Computed values

Task: estimate the RPBE + dilute-defect thermodynamics result for an Al interstitial (Al_{i}) in LuAl3 (No. 221) (remark: not checked against measurements).
Answer: low-T effective defect formation energy, E_f^eff, for the on-stoichiometry crystal 1.72 eV

Q: What does RPBE + dilute-defect thermodynamics give for a Co-site vacancy (V_{Co}) in CoSi2 (cobalt disilicide) (No. 225) (remark: not checked against measurements)?
A: The low-T effective defect formation energy, E_f^eff, for the on-stoichiometry crystal is 0.83 eV.

Q: What does PBEsol + dilute-defect thermodynamics give for a Ti-site vacancy (V_{Ti}) in TiSi2 (titanium disilicide) (No. 70) (cell axes in order of increasing length a, b, c) (remark: not checked against measurements)?
A: The low-T effective defect formation energy, E_f^eff, for the on-stoichiometry crystal is 2.48 eV.

Q: What does PBEsol + dilute-defect thermodynamics give for interstitial Re in Re2Al (I4/mmm) (remark: not checked against measurements; a host atom left its site as it relaxed; may not be converged with the cell's size)?
A: The low-T effective defect formation energy, E_f^eff, for the on-stoichiometry crystal is 8.12 eV.

Task: estimate the r²SCAN + dilute-defect thermodynamics result for a Ru interstitial (Ru_{i}) in RuAl (ruthenium aluminide) (No. 221) (remark: not checked against measurements; a host atom left its site as it relaxed; may not be converged with the cell's size).
Answer: low-T effective defect formation energy, E_f^eff, for the on-stoichiometry crystal 5.49 eV

Q: What does PBEsol + dilute-defect thermodynamics give for an Al antisite on the Sc site (Al_{Sc}) in AlSc (No. 221) (remark: not checked against measurements)?
A: The low-T effective defect formation energy, E_f^eff, for the on-stoichiometry crystal is 1.15 eV.

Q: What does PBEsol + dilute-defect thermodynamics give for a Ni antisite on the Si site (Ni_{Si}) in Ni2Si (dinickel silicide) (No. 62) (remark: not checked against measurements)?
A: The low-T effective defect formation energy, E_f^eff, for the on-stoichiometry crystal is 0.93 eV.

Q: What does r²SCAN + dilute-defect thermodynamics give for a Si interstitial (Si_{i}) in Hf2Si (dihafnium silicide) (No. 140) (remark: not checked against measurements)?
A: The low-T effective defect formation energy, E_f^eff, for the on-stoichiometry crystal is 4.78 eV.